{"compound": "InGaZnO4 with an amorphous structure", "system": "O atom (bonded to 2 In and 1 Ga; 2.57 Å from the defect) at interstitial H (charge -1; as H on metal; nearest metals Ga at 1.8 Å, In at 1.9 Å, Ga at 2.7 Å, Zn at 3.0 Å and In at 3.1 Å)", "method": "HSE06 on r2SCAN geometries", "remark": "such values missed their lab check; a learned potential made the glass; usually not the lowest form at this charge", "C_Q (e²qQ/h) of ¹⁷O [MHz]": 6.02}